Calculated properties

## orthorhombic BiSbO3 (Pna2_1)
PBEsol results
average volume per atom: 17 Å3/atom